| compound | space group | system | method | remark | result |
|---|---|---|---|---|---|
| orthorhombic NbNa<sub>3</sub>Se<sub>2</sub>Te<sub>2</sub> | Fmm2, #42 | - | PBEsol+D3(BJ) | - | m<sub>e</sub>* 0.74 m_e |
| monoclinic ordered In<sub>0.6</sub>Al<sub>0.4</sub>As<sub>0.4</sub>Sb<sub>0.6</sub> | Cm, #8 | +2% biaxial strain parallel to (001) | HSE06 | - | calculated bandgap 0.7 eV |
| MgScHf | I4mm | - | r2SCAN | - | calculated bandgap 0.0 eV |
| orthorhombic Cd<sub>3</sub>PbSeTe<sub>3</sub> | Pmm2, #25 | - | r2SCAN | - | calculated bandgap 1.4 eV |
| orthorhombic PdPtBa<sub>2</sub>Si<sub>4</sub> | Amm2, #38 | - | r2SCAN | - | calculated bandgap 0.0 eV |
| tetragonal SnV<sub>2</sub> | I4/mmm, #139 | - | HSE06 | doubtful: it includes the strain energy of another functional's geometry | heat of formation -0.2 eV per atom |
| monoclinic Pt<sub>2</sub>VHfSe<sub>8</sub> | P2/m, #10 | spin polarisation off | r²SCAN+D3(BJ) | - | calculated bandgap 0.0 eV |
| tetragonal Pt<sub>3</sub>Fe<sub>2</sub>Mn<sub>5</sub> | P4/mmm, #123 | - | optB88-vdW | doubtful: it includes the strain energy of another functional's geometry | heat of formation -0.1 eV per atom |
| orthorhombic ordered FeSCl<sub>0.5</sub>I<sub>0.5</sub> | Pmm2, #25 | - | vdW-DF-C09 | - | volume per atom 20 Å³/atom |
| orthorhombic YFe<sub>2</sub>O | Imma, #74 | - | mBEEF | - | calculated bandgap 0.0 eV |
| Pt7Cu | Fm-3m | +1% biaxial strain in the (001) plane | PET-OMat-S (machine-learned potential) | - | energy difference ΔE with respect to the unstrained lattice 1.454 meV atom⁻¹; mean in-plane normal stress in the tension-positive convention 1.504 GPa |
| orthorhombic ZnHgBeS<sub>3</sub> | Imm2, #44 | - | MACE-MPA-0 (machine-learned potential) | - | volume per atom 20 Å³/atom |
| VPdPt | Pmmm | - | LDA | - | calculated bandgap 0.0 eV |
| trigonal MnMgTeO<sub>6</sub> | P312, #149 | at 4 GPa | DD-r²SCANH | not the ground state | largest single-site spin moment (m<sub>max</sub>) 2.892 μ_B |
| tetragonal NbZr<sub>2</sub>Ge<sub>2</sub> | P4/mbm, #127 | - | PBEsol | - | volume per atom 18 Å³/atom |
| tetragonal SnTl<sub>2</sub>H<sub>5</sub>F | I4mm, #107 | - | SevenNet-0 (machine-learned potential) | doubtful: it relaxed to a cell whose proportions differ from the given one's by over 8% | heat of formation -0.1 eV per atom |